DFT results

With r²SCAN+D3(BJ), we obtain for Zr$_{3}$S$_{3}$Se$_{2}$Te (No. 8) (-1.5% biaxial strain in the (001) plane) a length of lattice vector a of 19.20 Å, a b-axis lattice constant of 3.704 Å, a unit cell dimension c of 6.293 Å, a D$_{calc}$ of 4.869 g/cm3, a mean nearest-neighbor separation of 2.605 Å and a shortest Se–X distance (X in the first shell) of 2.652 Å.
Calculations on Tl4SSe (C2/m) with r²SCAN+rVV10 yield a length of lattice vector a of 13.64 Å, a b-axis lattice constant of 4.319 Å, a unit cell dimension c of 7.474 Å, a D$_{calc}$ of 8.364 g/cm3, a mean nearest-neighbor separation of 2.937 Å and a conventional-cell β of 123.1 degrees.
Calculations on Ga$_{2}$Al$_{3}$BAs$_{6}$ (No. 8) (+2.4% biaxial strain in the (010) plane) with r2SCAN yield a length of lattice vector a of 20.80 Å, a b-axis lattice constant of 3.864 Å, a unit cell dimension c of 6.965 Å, a D$_{calc}$ of 4.276 g/cm3, a mean nearest-neighbor separation of 2.358 Å and a shortest As–X distance (X in the first shell) of 2.161 Å.
Calculations on SnGePb$_{4}$ (No. 8) (-3% uniaxial strain along [010]) with r2SCAN yield a length of lattice vector a of 15.76 Å, a b-axis lattice constant of 4.559 Å, a unit cell dimension c of 6.852 Å, a D$_{calc}$ of 7.642 g/cm3, a mean nearest-neighbor separation of 2.778 Å and a shortest Sn–X distance (X in the first shell) of 2.655 Å.
With PBEsol, we obtain for Mn$_{3}$FeNi$_{4}$ (No. 10) a length of lattice vector a of 4.167 Å, a b-axis lattice constant of 2.708 Å, a unit cell dimension c of 8.297 Å, a D$_{calc}$ of 8.182 g/cm3, a mean nearest-neighbor separation of 2.475 Å and a conventional-cell β of 99.23 degrees.
When unstrained ZnSnO3 (ilmenite, R-3) is measured, a = 5.284, c = 14.091 Å (powder X-ray diffraction). With HSE06, we obtain for ilmenite-type zinc metastannate (-2% uniaxial strain along [0001]) a length of lattice vector a of 5.324 Å, a unit cell dimension c of 13.86 Å, a D$_{calc}$ of 6.799 g/cm3, a mean nearest-neighbor separation of 2.033 Å, a shortest O–X distance (X in the first shell) of 2.033 Å and a maximum first-shell O–neighbour separation r$_{max}$ of 2.295 Å.
With r2SCAN, we obtain for SrCuInS$_{3}$ (No. 63) (-1% uniaxial strain along [001]) a length of lattice vector a of 3.892 Å, a b-axis lattice constant of 12.78 Å, a unit cell dimension c of 10.01 Å, a D$_{calc}$ of 4.829 g/cm3, a mean nearest-neighbor separation of 2.497 Å and a shortest Cu–X distance (X in the first shell) of 2.326 Å.
Calculations on HfTi2Te6 (P-31m) (-2.4% biaxial strain in the (0001) plane) with r²SCAN+D3(BJ) yield a length of lattice vector a of 6.508 Å, a unit cell dimension c of 6.738 Å, a D$_{calc}$ of 6.987 g/cm3, a mean nearest-neighbor separation of 2.774 Å, a shortest Hf–X distance (X in the first shell) of 2.829 Å and a maximum first-shell Hf–neighbour separation r$_{max}$ of 2.829 Å.